Ir_Co (next to 6 Co) in intermetallic TiTa3Co7Cu [P3m1] (1 in 21) was studied in DFT (r2SCAN) (remark: doubtful), where its unit-cell edge length a equals 4.735 Å, its c equals 8.019 Å, its ⟨d⟩ from the doped site to its 6 NNs equals 2.515 Å and its relative change in volume per atom equals 1.154 %. Within r2SCAN+D3(BJ), Pd3Te4 [C2/m] is found to have a unit-cell edge length a of 6.989 Å, a lattice parameter b of 4.016 Å, a c of 11.77 Å, a theoretical density of 8.512 g/cm3, a mean nearest-neighbor separation of 2.652 Å and a Te–neighbour distance averaged over the 3 closest atoms of 2.659 Å. Sn_V in B-divanadium pentoxide [C2/c] (1 in 12) was studied in DFT (r2SCAN), where its unit-cell edge length a equals 12.01 Å, its lattice parameter b equals 4.657 Å, its c equals 5.370 Å, its ⟨d⟩ from the doped site to its 3 NNs equals 2.007 Å and its relative change in volume per atom equals 2.309 %. Sb_Si in BaIr4Si4 (barium iridium silicide) [I4/m] (1 in 12) was studied in DFT (r2SCAN), where its unit-cell edge length a equals 8.859 Å, its c equals 4.159 Å, its ⟨d⟩ from the doped site to its 6 NNs equals 2.607 Å and its relative change in volume per atom equals 2.849 %. Within r2SCAN+rVV10, Mo3Re2S7Te3 [Cm] is found to have a unit-cell edge length a of 13.24 Å, a lattice parameter b of 3.222 Å and a c of 15.09 Å. Within DFT (r2SCAN), Mg3Y3AuAgCu [P3] is found to have a unit-cell edge length a of 7.634 Å and a c of 4.012 Å. Within DFT (r2SCAN), Cu3SbSe4 [Pmn2_1] is found to have a unit-cell edge length a of 7.973 Å, a lattice parameter b of 6.886 Å and a c of 6.592 Å. Experiment gives ZrO2 (P42/nmc) a = 5.11 Å (tetragonal, face-centred fluorite-type cell). Within DFT (PBEsol), ZrO2 [P42/nmc] is found to have a unit-cell edge length a of 3.584 Å and a c of 5.177 Å.